Calculated properties

NiAl4Ge (nickel aluminum germanide) (P4/mmm) / TM / average DOS within approximately ±0.2 eV of the Fermi level 0.319 states/eV per atom
CsSnFBr2 (P21/m), at 3 GPa / DFT-r2SCAN / theoretical energy band gap 3.23 eV